DFT results

Q: What does DFT (PBE) give for the Al(Si) defect in hexagonal TaSiC2 (space group #186) (1 in every 8 substituted)?
A: The DOS near E_F (about ±0.4 eV) is 0.333 states/eV per atom.

Q: What does DFT (PBEsol) give for rhombohedral InAlAsSb (space group #160)?
A: The DOS near E_F (about ±0.4 eV) is 0.068 states/eV per atom.